First-principles data

Calculations on the aqueous [Hf(C7H4O3)(OH)4]²⁻ ion (octahedral, singlet, ligand bound by 1 carboxyl O and 1 phenolic O; ligand, in any protonation state: salicylate) with ωB97M-V/SMD//B3LYP-D4 with no outer waters yield an IAO partial charge of Hf of 1.64 e, an intrinsic atomic orbital charge on the salicylate ligand of -1.38 e, a mean q_IAO per OH ligand of -0.57 e and an IAO partial charge of the most positively charged hydrogen atom of 0.384 e.